Calculated properties

According to DFT (PBEsol), orthorhombic Ni-Cu-Al compound Ni2CuAl3 (Cmmm) has a near-Fermi-level density of states (DOS, window half-width ≈ 0.4 eV) of 0.286 states/eV per atom. At the HSE06 hybrid DFT level, tetragonal magnesium aluminum selenide (MgAl2Se4) (I-4) shows an E_f of -1.15 eV per atom.